Compound  Space group  System  Theory  Remark  Result
adsorbed HI on alpha-cristobalite SiO2(101), 4.9 single SiOH/nm²  -  molecularly adsorbed at 0.61 per nm²  r²SCAN+rVV10  -  total Bader charge summed over the adsorbate atoms, net of nuclear charge 0.01 e; E_vac(after adsorption) − E_vac(before adsorption) 0.02 eV
non-crystalline In-Ga oxide of metal composition In:Ga = 3:1  -  In atom (neighbours O at 2.08, 2.12, 2.23, 2.26, 2.27 and 2.31 Å; nearest metal In at 3.21 Å; 5.44 Å from the defect) at an O vacancy (charge +1; the missing O was bonded to 3 In and 1 Ga; nearest metals In at 2.1 Å, In at 2.1 Å, Ga at 2.4 Å, In at 2.6 Å and In at 3.6 Å)  HSE06 on r²SCAN geometries  a learned potential made the glass; it may ionize in a larger cell; this form is never the stable one in HSE06  Ns↑ − Ns↓ in the atom's PAW sphere 0.003 electrons; p-electron spin moment of the atom within its PAW sphere 0.001 electrons; atomic d spin population ρd within the PAW radius 0.000 electrons
Co⁻ + Br channel of DEA to gaseous CoBr  -  -  B2GP-PLYP-D3(BJ)//ωB97X-D3(BJ)  not checked against measurements; the double hybrid and the other functionals disagree; spin-contaminated; an electronic state is unsure  thermodynamic threshold (T = 0 K) 1.81 eV
B1 magnesia  -  diffusion of O-site Cl via O vacancies, path: the lowest for long-range travel, charge +3  DFT-PBEsol  a rival form or path lies close; an unconfirmed saddle; not checked against measurements  activation volume for migration (positive when the barrier increases with pressure) 4.9 Å3; dE_m/dε for in-plane biaxial strain, (001) plane (ε > 0 in tension, min. over orientations) -119 meV/%; maximum ∂Em/∂ε_biax over orientations, (001) plane, tensile strain positive -41 meV/%; lowest (signed) strain coefficient of the migration energy among orientations, under uniaxial tension along [110] -163 meV/%; highest change in migration barrier per unit tensile strain over all orientations, uniaxial stress along [110] 51 meV/%
elementary step CH2NH2* → CH2NH* + H* on the Ni-terminated (100) surface of δ-Ni2Si (axes b < a < c)  -  -  rev-vdW-DF2  -  d(N–H) at the transition state for the bond being cleaved 1.49 Å; modulus of the imaginary harmonic frequency of the transition structure on a rigid slab 1007 1/cm; Bader charge on the adsorbate in the transition state (net) -0.07 e; ZPE correction to the forward barrier -0.22 eV
β-molybdenum monoboride  Cmcm, No. 63  -  LAK  not checked against measurements  ρ₀λ product along a (constant mean free path approximation) 9.36 ×10⁻¹⁶ Ω m²; b-axis ρ₀λ figure of merit in the constant-mean-free-path approximation 8.00 ×10⁻¹⁶ Ω m²; ρ₀λ product along c (constant mean free path approximation) 5.63 ×10⁻¹⁶ Ω m²; (ρ₀λ)_avg, average over transport directions, constant mean free path 7.33 ×10⁻¹⁶ Ω m²
a-InGaZnO4 at a low density of 4.75 g/cm³  -  O atom (bonded to 1 Ga and 3 Zn; 3.41 Å from the defect) at interstitial H (charge -1; as H on metal; nearest metals In at 1.7 Å, Zn at 2.8 Å, Ga at 3.6 Å and Ga at 3.8 Å)  HSE06 on r²SCAN geometries  such values missed their lab check; a learned potential made the glass; usually not the lowest form at this charge  ¹⁷O NMR quadrupolar coupling parameter C_Q 3.51 MHz
H-terminated AlN(0001)-(2×2) with N adatoms  -  reaction GaH(g) → GaH* (adsorption of a growth species), cell cross-section 1.00 nm² parallel to the surface  ωB97M-V//r²SCAN+rVV10  not checked against measurements; a bond of the slab itself opens  adsorption energy E_ads (negative if bound) -1.86 eV
the gas-phase dissociative electron attachment e⁻ + GeCl2(SMe2) → GeCl2⁻ + Me2S  -  -  r²SCAN-D4//ωB97X-D3(BJ)  not checked against measurements  thermodynamic threshold (T = 0 K) -0.63 eV
short-circuited metal-ferroelectric-metal capacitor of P4mm PbTiO3(001) with SrO-terminated SrRuO3(001) as the metal  -  25 cation layers, TiO2-terminated, cubic perovskite SrRuO3 strained to match the film, abrupt interfaces, single domain  spin-polarized r²SCAN+rVV10 on geometries relaxed without spin  the same calculation in r2SCAN+rVV10 missed its lab check; sensitive to spin; carriers spilled into the film in r2SCAN+rVV10, so barriers and fields reflect a pinned band edge, not the interface; includes any change in the interface's bonding  change in the interfacial barrier EC − EF on ferroelectric switching (P away from minus toward the electrode) 1.83 eV
amorphous In-Zn oxide (In:Zn = 1:1)  -  O atom (bonded to 2 In and 2 Zn; 2.90 Å from the defect) at an O vacancy holding two H (charge +2; as one H on metal and a hydroxyl; the missing O was bonded to 3 In and 1 Zn; nearest metals Zn at 1.9 Å, In at 2.2 Å, In at 2.2 Å, In at 2.7 Å and Zn at 3.3 Å)  LAK on r²SCAN geometries  such values missed their lab check; a learned potential made the glass; the structure isn't a minimum in HSE06; the sign means little, as η is near 1  ¹⁷O NMR quadrupolar coupling parameter C_Q -1.13 MHz
the aqueous cleavage of the Al-O bond of Al(OH)2(H2O)-OSi(OH)3 (a cluster model of a silicate of Al) by HO2⁻ (keeping its O-O bond)  -  3 further explicit waters, etchant at 1 mol/L, a path on which the metal first binds the new group  LC-ωPBE-D3(BJ)/SMD//B3LYP-D4  this method missed its lab check; includes the metal's uptake of water; the metal may hold too few waters; forms with a further bridge, which can be much lower, were left out  relative Gibbs energy of the pre-reactive complex (25 °C, separated reactants as zero) -65.5 kJ/mol; Gibbs activation energy ΔG‡ of TS1 measured from the separate reactants (2 H transfers with formation of the Al-O bond, 25 °C) -7.0 kJ/mol; ΔG(INT1) at 25 °C relative to separated reactants (scissile bond intact, incoming non-water ligand coordinated to the metal) -56.2 kJ/mol; ΔG(separated reactants → TS2) at 25 °C with 2 H transfers in TS2 1.8 kJ/mol; ΔG of the second intermediate vs. separated reactants (bond intact, new ligand other than H2O on the metal, 25 °C) -14.4 kJ/mol; G_rel of the 3rd TS (Al-O bond-breaking step, T = 25 °C, zero at isolated reactants) -8.9 kJ/mol
titanium impurity at the CSL Σ5 (210)[001] symmetric tilt boundary in fcc rhodium  -  segregation site: most open Rh, boundary area per solute atom = 0.81 nm²  DFT (r2SCAN)  this method missed its lab check  solute segregation energy, referenced to a substitutional site in bulk Rh (negative values favour segregation) 0.22 eV
amorphous HfO2 with 6.7×10¹⁴ OH/cm²  -  (cyclopentadienyl)tris(dimethylamido)hafnium adsorbed on a full inhibitor layer of methanesulfonic acid (bound by MeSO3H + OH* → CH3SO3* + H2O; 4.2 per nm²), cell footprint 1.19 nm²  rev-vdW-DF2//r²SCAN+rVV10  not checked against measurements; one patch of a glass that a learned potential made  adsorption energy for molecular (undissociated) adsorption, negative if favorable -0.68 eV
Pbcn-phase Hf0.5Zr0.5O2 with Al and Ta substituting 12.5% and 12.5% of the cations, respectively  -  0 GPa, Hf12Zr12Al4Ta4O64 quasirandom supercell, single configuration  DFT (r2SCAN)  not checked against measurements  energy above the polar orthorhombic phase (Pca2_1) -19.1 meV per formula unit
O-site N dopant in amorphous InGaZnO (In/Ga/Zn = 4/1/1)  -  for EF at the conduction band minimum and ½N2 and ½O2 reservoirs, at the oxygen site formerly bound to indium at 2.04, 2.09 and 2.12 Å  DFT (r2SCAN)  a learned potential made the glass; not checked against measurements, and a related check on crystals missed; a single hole may be bound too weakly; one site in one model  formation energy of the defect in the 0 charge state 4.60 eV
gas-phase dissociation Zr(OiPr)4⁻ → Zr(OiPr)3 + OiPr⁻  -  -  ωB97M-V//ωB97X-D3(BJ)  not checked against measurements; the ion is at best metastable  energy change on dissociation at 0 K 2.79 eV
reaction OH* → H* + O* on Al-terminated RuAl(100) precovered with 20.5 O per nm²  -  1.07 nm² of surface per periodic cell  harmonic transition-state theory on RPBE//rev-vdW-DF2  the surface itself rearranges; the layer rearranges into a higher form than its reference, and a lower one may exist; an adsorbed state may be short-lived; the layer has a lower arrangement that the search missed; the barrier may be too high, as the path starts above the reactants' lowest state; the saddle has no imaginary mode on a rigid slab; may include a further rebuilding of the surface  log10 of the forward rate constant in s⁻¹ at 200 °C -15.2; log10 of the forward rate constant in s⁻¹ at 300 °C -10.2; log10 of the forward rate constant in s⁻¹ at 400 °C -6.7
BN  F-43m  interstitial Na, charge +1, no free-carrier scattering, 1e20 defects/cm³  PBEsol (partly with r²SCAN force constants) + T-matrix and Boltzmann transport  the same calculation in r2SCAN missed its lab check on dopants that give free carriers; the defect's scattering is probably a little low  lattice thermal conductivity at 300 K with defect scattering from force-constant changes only (defect mass neglected) 364 W/m-K
hydroxylated rutile SnO2(110), with 4.7 terminal OH and 4.7 bridging OH per nm², after adsorbing 4.7 HCl per nm²  -  simulation cell with a 1.29 nm² cross-section parallel to the surface  r²SCAN+rVV10  sensitive to the slab's thickness  broken back-bond count per simulation cell 0.0
gaseous Fe(PF3)3⁻  -  quartet, anion of: tris(trifluorophosphine)iron  PBE0-D3(BJ)//ωB97X-D3(BJ)  a ground state's spin is unsure  electronic spin-state splitting E_doublet − E_quartet 0.17 eV
non-crystalline In–Ga–Zn oxide with [In]:[Ga]:[Zn] = 3:1:2  -  In atom (neighbours O at 2.08, 2.13, 2.27, 2.29 and 2.32 Å; H at 1.95 Å; nearest metal Zn at 3.18 Å; 1.95 Å from the defect) at an O vacancy holding one H (charge +1; as H on metal; the missing O was bonded to 4 In; nearest metals In at 2.1 Å, In at 2.3 Å, In at 2.3 Å, In at 2.5 Å and Ga at 3.5 Å)  HSE06 ΔSCF on r²SCAN geometries  not checked against measurements; a learned potential made the glass; without the cell's charged background, about 0.2 eV higher per unit of positive charge  In 3d core-level binding energy shift relative to the In average in the defect-free film 0.26 eV
cyclo[C(CHCH)CHCHCHCHCH]* + * → cyclo[C(CCH)CHCHCHCHCH]* + H* over Mo(110)  -  -  harmonic transition-state theory on rev-vdW-DF2  this method missed its lab check on barriers  log10 of the forward rate constant in s⁻¹ at 200 °C 9.3; log10 of the forward rate constant in s⁻¹ at 300 °C 10.0; log10 of the forward rate constant in s⁻¹ at 400 °C 10.5; log₁₀(k_−1/s⁻¹), reverse step, per site with θ = 1 for each reacting adsorbate, T = 300 °C 3.3
Cl/Si(001)-(2×1) with rebonded SB-type steps  -  reaction SiH3(g) + Cl* → SiH3Cl(g) (abstraction by a radical) at a surface Si atom that is rebonded to a step, cell cross-section 4.73 nm² parallel to the surface  r²SCAN+rVV10  -  ZPE correction to the apparent activation barrier, measured from the separated reactants 0.11 eV; change in zero-point energy from the separated reactants to the separated products 0.09 eV